Calculated properties

[DFT (r2SCAN)] monoclinic KO₈S₂Sc (#12): density = 2.596 g/cm³, mean distance to the nearest neighbour = 1.631 Å, lattice constant a = 8.475 Å, lattice constant b = 5.296 Å, lattice constant c = 7.892 Å, mean distance from the K site to its 2 nearest neighbours = 2.857 Å [experimental value: density = 2.49 g/cm³ (monoclinic, KFe(SO4)2 type, directly measured density)]
[DFT (r2SCAN)] monoclinic cesium gallium sulfide (CsGa₅S₈) (#12): density = 3.746 g/cm³, mean distance to the nearest neighbour = 2.383 Å, lattice constant a = 18.85 Å, lattice constant b = 3.559 Å, lattice constant c = 9.755 Å, β of the conventional cell = 91.50 °
[DFT (r2SCAN)] tetragonal Mo₂N₂NbSi (#99): density = 7.698 g/cm³, mean distance to the nearest neighbour = 2.238 Å, lattice constant a = 2.882 Å, lattice constant c = 8.856 Å, mean distance from the Nb site to its first shell of neighbours = 2.212 Å
[r2SCAN+rVV10] In4N2PSb (Cm): density = 5.942 g/cm³, mean distance to the nearest neighbour = 2.130 Å, lattice constant a = 13.07 Å, lattice constant b = 3.827 Å, lattice constant c = 7.226 Å, β of the conventional cell = 98.34 °
[DFT (PBEsol)] ScPdSb2 (P4/nmm): density = 7.874 g/cm³, mean distance to the nearest neighbour = 2.874 Å, lattice constant a = 4.289 Å, lattice constant c = 9.052 Å, mean distance from the Sc site to its 12 nearest neighbours = 3.110 Å
[r2SCAN+rVV10] trigonal molybdenum titanium tin sulfide (MoTi₂SnS₈) (#156): density = 3.893 g/cm³, mean distance to the nearest neighbour = 2.455 Å, lattice constant a = 3.440 Å, lattice constant c = 23.60 Å, mean distance from the Mo site to its 6 nearest neighbours = 2.454 Å
[DFT (r2SCAN)] orthorhombic intermetallic Ru₃Rh (#25): density = 12.40 g/cm³, mean distance to the nearest neighbour = 2.648 Å, lattice constant a = 2.706 Å, lattice constant b = 4.282 Å, lattice constant c = 4.692 Å, mean distance from the Rh site to its 12 nearest neighbours = 2.680 Å
[DFT (r2SCAN)] cubic niobium-three-tin, +3% isotropic strain within the (001) plane: density = 8.554 g/cm³, mean distance to the nearest neighbour = 2.696 Å, shortest distance from Nb to its first shell of neighbours = 2.586 Å, longest distance from Nb to its first shell of neighbours = 3.338 Å, strain normal to the (001) plane = -2.449 % [experimental value: unstrained Nb3Sn (Cr3Si type, Pm-3n): density = 8.92 g/cm³ (from X-ray cell, X-ray density)]
[DFT (PBEsol)] orthorhombic nickel titanium silicide (Ni₄TiSi₃) (#35): density = 6.552 g/cm³, mean distance to the nearest neighbour = 2.370 Å, lattice constant a = 5.169 Å, lattice constant b = 7.268 Å, lattice constant c = 4.951 Å, mean distance from the Ti site to its 10 nearest neighbours = 2.554 Å
[DFT (r2SCAN)] tetragonal calcium cobalt nickel silicide (CaCoNiSi₂) (#131): density = 4.768 g/cm³, mean distance to the nearest neighbour = 2.427 Å
[DFT (r2SCAN)] KH2PO3Te (Cm): density = 3.118 g/cm³, mean distance to the nearest neighbour = 1.555 Å, lattice constant a = 6.696 Å, lattice constant b = 6.447 Å, lattice constant c = 6.438 Å, β of the conventional cell = 108.3 °
[DFT (PBEsol)] tetragonal intermetallic VAg₈ (#139), ferromagnetic (101) planes stacked antiferromagnetically: density = 10.19 g/cm³, mean distance to the nearest neighbour = 2.838 Å
[DFT (PBEsol)] Ba2UMnS6 (Fm-3m), +1.5% uniaxial strain along [110]: density = 5.281 g/cm³, mean distance to the nearest neighbour = 2.625 Å, shortest distance from U to its first shell of neighbours = 2.513 Å, longest distance from U to its first shell of neighbours = 2.523 Å, mean transverse strain = -0.462 %
[DFT (PBEsol)] orthorhombic intermetallic Sr₂PdPt₅Al₄ (#65): density = 10.50 g/cm³, mean distance to the nearest neighbour = 2.662 Å, lattice constant a = 5.641 Å, lattice constant b = 9.792 Å, lattice constant c = 7.816 Å, mean distance from the Sr site to its 20 nearest neighbours = 3.429 Å
[DFT (r2SCAN)] cubic intermetallic TiGa₇ (#225), +0.5% isotropic strain within the (001) plane: density = 6.679 g/cm³, mean distance to the nearest neighbour = 2.862 Å, shortest distance from Ga to its first shell of neighbours = 2.862 Å, longest distance from Ga to its first shell of neighbours = 2.876 Å, strain normal to the (001) plane = -0.461 %
[DFT (PBEsol)] PtCo4Pd (P3m1): density = 12.24 g/cm³, mean distance to the nearest neighbour = 2.469 Å, lattice constant a = 2.603 Å, lattice constant c = 12.41 Å, mean distance from the Pt site to its 12 nearest neighbours = 2.673 Å
[hybrid DFT (HSE06)] hexagonal indium lithium oxide (InLiO₂) (#194): density = 4.758 g/cm³, mean distance to the nearest neighbour = 1.873 Å, lattice constant a = 3.287 Å, lattice constant c = 11.47 Å, mean distance from the In site to its 6 nearest neighbours = 2.195 Å
[DFT (r2SCAN)] Pb5Se5O (C2/m): density = 7.784 g/cm³, mean distance to the nearest neighbour = 2.711 Å, lattice constant a = 13.74 Å, lattice constant b = 5.829 Å, lattice constant c = 8.233 Å, β of the conventional cell = 110.6 °
[DFT (r2SCAN)] cubic intermetallic Ta₂MoOs (#225): density = 16.55 g/cm³, mean distance to the nearest neighbour = 2.764 Å, lattice constant a = 6.384 Å, mean distance from the Os site to its 8 nearest neighbours = 2.764 Å
[DFT (r2SCAN)] rhombohedral lead tin cadmium telluride (Pb₂SnCdTe₄) (#160), ordered R3m structure with 30% unlike-atom pairs: density = 7.390 g/cm³, mean distance to the nearest neighbour = 3.160 Å, lattice constant a = 4.516 Å, lattice constant c = 88.24 Å
[DFT (r2SCAN)] rhombohedral hafnium niobium oxide (Hf₃Nb₂O₁₀) (#166): density = 9.294 g/cm³, mean distance to the nearest neighbour = 2.166 Å, lattice constant a = 3.532 Å, lattice constant c = 43.71 Å, mean distance from the Nb site to its 8 nearest neighbours = 2.164 Å
[hybrid DFT (HSE06)] rhombohedral CaCo₃Ge₃O₁₂Si (#148): density = 5.861 g/cm³, mean distance to the nearest neighbour = 1.907 Å, lattice constant a = 10.16 Å, lattice constant c = 6.227 Å, mean distance from the Co site to its 4 nearest neighbours = 2.028 Å
[DFT (PBEsol)] tetragonal intermetallic ZrTa₂Fe₃ (#123), ferromagnetic (110) planes stacked antiferromagnetically: density = 11.90 g/cm³, mean distance to the nearest neighbour = 2.614 Å
[DFT (r2SCAN)] orthorhombic intermetallic Co₄Pd₃Ni (#71): density = 10.16 g/cm³, mean distance to the nearest neighbour = 2.522 Å, lattice constant a = 3.643 Å, lattice constant b = 3.769 Å, lattice constant c = 14.61 Å, mean distance from the Pd site to its 12 nearest neighbours = 2.625 Å
[hybrid DFT (HSE06)] orthorhombic GeN (#58) (remark: doubtful: the cell may not be fully relaxed): density = 4.949 g/cm³, lattice constant a = 4.945 Å
[DFT (r2SCAN)] tetragonal lead cadmium sulfide (Pb₄CdS₅) (#139): density = 7.106 g/cm³, mean distance to the nearest neighbour = 2.745 Å, lattice constant a = 4.191 Å, lattice constant c = 29.30 Å, mean distance from the S site to its 6 nearest neighbours = 2.954 Å
[DFT (PBEsol)] orthorhombic zinc rhodium silicide (ZnRhSi₂) (#59): density = 6.502 g/cm³, mean distance to the nearest neighbour = 2.442 Å, lattice constant a = 3.527 Å, lattice constant b = 3.556 Å, lattice constant c = 9.141 Å, mean distance from the Zn site to its 13 nearest neighbours = 2.875 Å
[DFT (PBEsol)] Ni3Ag2Cu2 (C2/m): density = 9.930 g/cm³, mean distance to the nearest neighbour = 2.492 Å, lattice constant a = 8.215 Å, lattice constant b = 3.699 Å, lattice constant c = 5.774 Å, β of the conventional cell = 98.44 °
[DFT (r2SCAN)] orthorhombic hafnium indium carbide (Hf₃InC) (#63): density = 12.05 g/cm³, mean distance to the nearest neighbour = 2.420 Å, lattice constant a = 3.376 Å, lattice constant b = 11.81 Å, lattice constant c = 9.161 Å, mean distance from the In site to its 8 nearest neighbours = 3.007 Å
[DFT (PBEsol)] trigonal intermetallic CrMo₄Ni (#156): density = 9.667 g/cm³, mean distance to the nearest neighbour = 2.656 Å, lattice constant a = 2.690 Å, lattice constant c = 13.55 Å, mean distance from the Cr site to its 12 nearest neighbours = 2.691 Å
[DFT (PBEsol)] tetragonal erbium palladium arsenide (ErPdAs₂) (#129) (remark: not the ground state): density = 9.452 g/cm³, mean distance to the nearest neighbour = 2.720 Å, lattice constant a = 3.978 Å, lattice constant c = 9.405 Å, mean distance from the Er site to its 12 nearest neighbours = 3.037 Å
[DFT (r2SCAN)] Hg3Zn2Te5 (R3m): density = 6.959 g/cm³, mean distance to the nearest neighbour = 2.739 Å, lattice constant a = 4.515 Å, lattice constant c = 55.58 Å, mean distance from the Te site to its 4 nearest neighbours = 2.772 Å